First-principles data

Cd3Zn4Se7 (space group R3m)
functional: DFT-HSE06
volume: 25.6 Å³ per atom

Ti2ZnN (space group R-3m)
functional: mBEEF
remark: doubtful: it includes the strain energy of another functional's geometry
formation energy: -1.08 eV per atom

Cu3Sn (space group Pm-3m)
functional: DFT-PBEsol
density of states within about 0.4 eV of the Fermi level: 0.288 states/eV per atom
highest zone-centre vibration of the computed cell: 223.7 cm⁻¹

PtGaF6 (space group C2/m)
functional: r²SCAN+rVV10
volume: 12.5 Å³ per atom

AlPSiSe (space group P3m1)
functional: MACE-MPA-0+D3(BJ) (machine-learned potential)
volume: 21.1 Å³ per atom

PdNi3Si4 (space group Amm2), (100) in-plane biaxial strain of +1%
functional: DFT-HSE06
computed band gap: 0.00 eV

ordered In0.8Al0.2As (space group I-4m2)
functional: DFT-r2SCAN
volume: 27.3 Å³ per atom

MgCd2HgSe4 (space group I-42m), -1.2% biaxial strain in the (001) plane
functional: GLLB-SC
computed smallest direct gap: 1.628 eV

Ti4HfRu (space group P4/mmm)
functional: PET-MAD-S 1.6 (machine-learned potential)
formation energy: -0.26 eV per atom

Sn3CGe2 (space group I-4m2)
functional: HSE12s
density of states within about 0.2 eV of the Fermi level: 0.053 states/eV per atom
shear modulus (Hill average): 44.60 GPa
Young's modulus (Hill average): 111.4 GPa
elastic constant C11: 135.3 GPa
elastic constant C12: 36.14 GPa
elastic constant C13: 50.49 GPa

alpha-Bi2SeO5, (001) biaxial strain, ε∥ = +4.5%, ε⊥ = 0
functional: r²SCAN+D3(BJ)
lowest optical phonon at the zone centre (negative if imaginary): 11.36 cm⁻¹

AgMnInTe3 (space group P1)
functional: r²SCANh
magnetic moment: 0.00 μB per atom

ScYPtGa (space group Amm2)
functional: DFT (LDA)
formation energy: -0.96 eV per atom

ordered Mg2.5Cd0.5Ir2Ag (space group I4/mmm)
functional: SevenNet-0 (machine-learned potential)
shear modulus (Hill average): 16.87 GPa
Young's modulus (Hill average): 48.10 GPa
highest zone-centre vibration of the computed cell: 300.0 cm⁻¹
energy of mixing from Mg3Ir2Ag and Cd3Ir2Ag in the P4/mmm structure: -12.62 meV/atom
Poisson's ratio (Hill average): 0.426
longitudinal speed of sound in a polycrystal: 3.585 km/s

Ta2Rh (space group I4/mcm), fixed Ta2Co cell
functional: DFT (LDA)
density of states within about 0.2 eV of the Fermi level: 0.589 states/eV per atom

MgAgScTe3 (space group Cm)
functional: DFT-r2SCAN
volume: 34.0 Å³ per atom